Computed values

formula & symmetry & system & method & remark & result \\
\hline
Rb2Ga2SiGe & P-6m2 & - & MACE-MPA-0 (machine-learned potential) & - & bulk modulus 32 GPa \\
LuNi2B2C & I4/mmm & ε_[001] = +1%, uniaxial & PET-MAD-S 1.6 (machine-learned potential) & - & volume 10.4 Å³ per atom \\
TaAl & Cmcm & - & GGA-PBEsol & - & density of states within about 0.2 eV of the Fermi level 0.471 states/eV per atom; Drude plasma energy (mean over directions) 4.739 eV; resistivity times mean free path, ρλ (mean over directions) 12.87 10⁻¹⁶ Ω m² \\
LuNi2Si2 & I4/mmm & - & BLYP & doubtful: it includes the strain energy of another functional's geometry & formation energy -0.63 eV per atom \\
MgIn2Se4 & I-42m & (110) biaxial strain, ε = +0.8% & PET-MAD-S 1.6 (machine-learned potential) & - & lowest optical phonon at the zone centre (negative if imaginary) 65.73 cm⁻¹ \\
Rh4As4Se3S & Cm & - & GGA-PBEsol & - & bulk modulus 148 GPa \\
SnSiC & Cm & cell parameters taken from GeSiC & MACE-MPA-0 (machine-learned potential) & doubtful: it relaxed to a cell whose proportions differ from the given one's by over 8%; without LO-TO splitting & highest zone-center phonon frequency 1153 cm⁻¹ \\
keutschite (AgCu2AsS4) & - & - & r²SCAN & - & mean electron effective mass 0.11 electron masses \\
GaAl3P2As2 & Pmm2 & at 6 GPa & HSE06 & - & calculated smallest direct gap 2.006 eV \\
CsAuF6 & R-3m & +1% biaxial strain in the (0001) plane & HSE06 & - & volume 20.1 Å³ per atom \\
ScMo2B4 & Immm & - & WC & - & density of states within about 0.2 eV of the Fermi level 0.243 states/eV per atom \\
Sn2Ge5C & R3m & - & PET-MAD-S 1.6 (machine-learned potential) & - & bulk modulus 44 GPa \\